(101̄3) grain boundary in ruthenium with sulfur occupying interstitial position 1; HSE06 (our DFT code, on a learned potential's structure, coarse mesh); GB segregation energy E_seg per defect -1.02 eV
S-doped Cu Σ9(114) grain boundary (S replacing Cu at the open site); r2SCAN (our DFT code, on a learned potential's structure, coarse mesh); GB segregation energy E_seg per defect -0.0800 eV; grain boundary formation energy 0.67 J/m^2
a Σ3(111) grain boundary in Mo with S in hole 1; PET-MAD (a learned potential); GB segregation energy E_seg per defect -1.89 eV; grain boundary formation energy 0.0400 J/m^2; excess volume Vex 0.723 Å
(202̄1) grain boundary in ruthenium with oxygen occupying interstitial position 1; r2SCAN meta-GGA; GB segregation energy E_seg per defect -1.24 eV; grain boundary formation energy 0.19 J/m^2; excess volume Vex 0.386 Å; area-specific resistance (ASR) 0.823 fΩ m²
Σ13(134) grain boundary in Ir with C at interstitial site 3, F at the roomy substitutional site and N at the tight substitutional site; r2SCAN (our DFT code, on a learned potential's structure, grain ang: 13, mesh ang: 32, relaxed ang: 9); GB segregation energy E_seg per defect -1.40 eV; grain boundary formation energy 0.11 J/m^2
Σ9(114) iridium grain boundary with phosphorus in interstice 1 and hydrogen in interstice 3; LDA (Quantum ESPRESSO, on a learned potential's structure); GB segregation energy E_seg per defect -1.28 eV; grain boundary formation energy 0.63 J/m^2
a Σ19(331) grain boundary in Cu with C in hole 1; r2SCAN meta-GGA; GB segregation energy E_seg per defect -0.6 eV; excess volume Vex 0.424 Å
Σ5(310) grain boundary of W doped interstitially with N at site 1; r2SCAN (our DFT code, on a learned potential's structure, mesh ang: 32); GB segregation energy E_seg per defect -1.77 eV; grain boundary formation energy 0.64 J/m^2